Calculated properties

Q: What does r2SCAN with half a core hole give for an O atom (neighbours In at 2.04 Å (which has 4 O), In at 2.14 Å (6 O), In at 2.22 Å (6 O)) in amorphous In-Ga mixed oxide with a molar In-to-Ga ratio of 2:1 (quenched structure 6 without defects, reorganized into a lower-energy form, spectrum broadened by 1 eV, energy scale aligned using the measured ZnO peak) (remark: not checked against measurements; a learned potential made the glass)?
A: The O K-edge absorption intensity at the top of peak 1 of 3 (as a cross section) is 1.26 Mb, the O K-edge absorption cross section at the 2nd of 3 peaks is 0.91 Mb and the photoabsorption cross-section σ at the 3rd of 3 O K-edge peaks is 0.51 Mb.

Task: estimate the r2SCAN with half a core hole result for an O atom (neighbours Zn at 1.86 Å (which has 4 O), Zn at 1.90 Å (4 O), Zn at 1.90 Å (4 O)) in amorphous In-Zn mixed oxide with a molar In-to-Zn ratio of 1:2 (undefected host, quenched structure no. 6, broadening width 1 eV, energies corrected to reproduce the experimental peak in ZnO) (remark: not checked against measurements; a learned potential made the glass).
Answer: O K-edge absorption intensity at the top of peak 1 of 3 (as a cross section) 0.97 Mb, O K-edge absorption cross section at the 2nd of 3 peaks 0.97 Mb and photoabsorption cross-section σ at the 3rd of 3 O K-edge peaks 0.72 Mb

Task: estimate the r2SCAN with half a core hole result for an O atom (neighbours Ga at 1.89 Å (which has 4 O), Zn at 2.01 Å (4 O), Zn at 2.03 Å (5 O), In at 2.12 Å (6 O)) in amorphous In-Ga-Zn oxide (In:Ga:Zn = 1:1:2) (defect-free, quenched sample 6, 1 eV broadening, energy scale calibrated to ZnO's measured peak) (remark: not checked against measurements; a learned potential made the glass).
Answer: O K-edge XANES peak cross-section (only peak) 1.25 Mb

Q: What does r2SCAN with half a core hole give for an O atom (neighbours Ga at 1.80 Å (which has 4 O), Zn at 2.03 Å (4 O), Zn at 2.06 Å (5 O), Zn at 2.14 Å (4 O)) in amorphous Ga-Zn oxide (Ga:Zn = 2:1) (defect-free, quenched sample 2, 1 eV broadening, energy scale calibrated to ZnO's measured peak) (remark: not checked against measurements; a learned potential made the glass)?
A: The O K-edge absorption intensity at the top of peak 1 of 2 (as a cross section) is 1.14 Mb and the O K-edge absorption cross section at the 2nd of 2 peaks is 1.20 Mb.

Q: What does r2SCAN with half a core hole give for an O atom (of a hydroxyl; neighbours In at 2.08 Å (which has 5 O), In at 2.10 Å (5 O); H at 0.997 Å; 1.0 Å from the defect) at interstitial H (charge +1; as a hydroxyl; nearest metals Zn at 2.5 Å, In at 2.6 Å, In at 2.7 Å, In at 3.1 Å and Zn at 3.1 Å) in amorphous In-Zn mixed oxide with a molar In-to-Zn ratio of 2:1 (broadening = 1 eV, energy calibrated to expt. ZnO peak) (remark: not checked against measurements; a learned potential made the glass; includes a lasting rearrangement of the glass)?
A: The O K-edge absorption intensity at the top of peak 1 of 2 (as a cross section) is 0.66 Mb and the O K-edge absorption cross section at the 2nd of 2 peaks is 1.56 Mb.

Task: estimate the r2SCAN with half a core hole result for an O atom (neighbours In at 2.10 Å (which has 4 O), In at 2.17 Å (5 O), In at 2.24 Å (6 O), In at 2.41 Å (5 O); 2.57 Å from the defect) at an O vacancy (charge +2; the missing O was bonded to 3 In; nearest metals In at 2.2 Å, In at 2.4 Å, In at 2.6 Å, In at 3.0 Å and In at 3.4 Å) in amorphous In2O3 (broadening = 1 eV, energy calibrated to expt. ZnO peak) (remark: not checked against measurements; a learned potential made the glass).
Answer: O K-edge XANES peak cross-section (only peak) 1.28 Mb

Q: What does r2SCAN with half a core hole give for an O atom (neighbours Ga at 1.86 Å (which has 4 O), In at 2.11 Å (5 O), In at 2.14 Å (4 O)) in low-density a-InGaZnO4 (ρ = 4.75 g/cm³) (undefected host, quenched structure no. 7, broadening width 1 eV, energies corrected to reproduce the experimental peak in ZnO) (remark: not checked against measurements; a learned potential made the glass)?
A: The O K-edge absorption intensity at the top of peak 1 of 2 (as a cross section) is 0.86 Mb and the O K-edge absorption cross section at the 2nd of 2 peaks is 1.16 Mb.

Task: estimate the LAK with a full core hole on r2SCAN geometries result for an O atom (neighbours Ga at 1.93 Å (which has 4 O), Zn at 1.97 Å (4 O), Ga at 2.01 Å (5 O), Zn at 2.19 Å (5 O)) in amorphous In-Ga-Zn oxide (In:Ga:Zn = 2:1:3) (defect-free, quenched sample 2, 1 eV broadening, energy scale calibrated to ZnO's measured peak) (remark: not checked against measurements; a learned potential made the glass).
Answer: O K-edge absorption intensity at the top of peak 1 of 2 (as a cross section) 1.71 Mb and O K-edge absorption cross section at the 2nd of 2 peaks 0.66 Mb

Q: What does r2SCAN with a full core hole give for an O atom (neighbours Zn at 1.94 Å (which has 4 O), Zn at 1.97 Å (4 O), Zn at 1.98 Å (4 O), Zn at 2.05 Å (3 O); 2.85 Å from the defect) at an O vacancy (charge 0; the missing O was bonded to 4 Zn; nearest metals Zn at 1.3 Å, Zn at 1.7 Å, Zn at 1.8 Å, Zn at 2.9 Å and Zn at 3.5 Å) in amorphous Ga-Zn mixed oxide with a molar Ga-to-Zn ratio of 1:5 (broadening = 1 eV, energy calibrated to expt. ZnO peak) (remark: not checked against measurements; a learned potential made the glass)?
A: The O K-edge absorption intensity at the top of peak 1 of 2 (as a cross section) is 1.22 Mb and the O K-edge absorption cross section at the 2nd of 2 peaks is 0.56 Mb.

Q: What does LAK with a full core hole on r2SCAN geometries give for an O atom (neighbours Zn at 1.90 Å (which has 4 O), Zn at 1.98 Å (4 O), Zn at 1.98 Å (4 O), Zn at 2.03 Å (4 O)) in amorphous Ga-Zn oxide (Ga:Zn = 1:2) (defect-free, quenched sample 4, 1 eV broadening, energy scale calibrated to ZnO's measured peak) (remark: not checked against measurements; a learned potential made the glass)?
A: The O K-edge absorption intensity at the top of peak 1 of 3 (as a cross section) is 1.13 Mb, the O K-edge absorption cross section at the 2nd of 3 peaks is 0.46 Mb and the photoabsorption cross-section σ at the 3rd of 3 O K-edge peaks is 0.36 Mb.

Task: estimate the r2SCAN with a full core hole result for an O atom (neighbours Ga at 1.86 Å (which has 5 O), Ga at 1.86 Å (3 O); 3.15 Å from the defect) at an O vacancy (charge 0; the missing O was bonded to 3 Ga; nearest metals Ga at 1.5 Å, Ga at 1.7 Å, Ga at 2.5 Å, Ga at 3.3 Å and Ga at 3.5 Å) in amorphous indium gallium zinc oxide with an atomic ratio of In:Ga:Zn = 1:4:1 (broadening = 1 eV, energy calibrated to expt. ZnO peak) (remark: not checked against measurements; a learned potential made the glass).
Answer: O K-edge absorption intensity at the top of peak 1 of 5 (as a cross section) 1.18 Mb, O K-edge absorption cross section at the 2nd of 5 peaks 0.81 Mb, photoabsorption cross-section σ at the 3rd of 5 O K-edge peaks 0.58 Mb, peak absorption cross section σ_peak at the oxygen K edge (4th peak out of 5) 0.42 Mb and peak absorption cross section σ_peak at the oxygen K edge (5th peak out of 5) 0.41 Mb

Q: What does r2SCAN with half a core hole give for an O atom (neighbours Ga at 1.83 Å (which has 4 O), Ga at 1.88 Å (4 O), Ga at 1.90 Å (4 O)) in amorphous Ga-Zn mixed oxide with a molar Ga-to-Zn ratio of 1:1 (undefected host, quenched structure no. 6, broadening width 1 eV, energies corrected to reproduce the experimental peak in ZnO) (remark: not checked against measurements; a learned potential made the glass)?
A: The O K-edge absorption intensity at the top of peak 1 of 2 (as a cross section) is 1.04 Mb and the O K-edge absorption cross section at the 2nd of 2 peaks is 1.15 Mb.

Q: What does r2SCAN with half a core hole give for an O atom (neighbours Zn at 1.98 Å (which has 5 O), In at 2.06 Å (5 O), In at 2.11 Å (5 O)) in amorphous indium gallium zinc oxide with an atomic ratio of In:Ga:Zn = 4:1:1 (quenched structure 7 without defects, reorganized into a lower-energy form, spectrum broadened by 1 eV, energy scale aligned using the measured ZnO peak) (remark: not checked against measurements; a learned potential made the glass)?
A: The O K-edge absorption intensity at the top of peak 1 of 3 (as a cross section) is 1.03 Mb, the O K-edge absorption cross section at the 2nd of 3 peaks is 0.79 Mb and the photoabsorption cross-section σ at the 3rd of 3 O K-edge peaks is 0.46 Mb.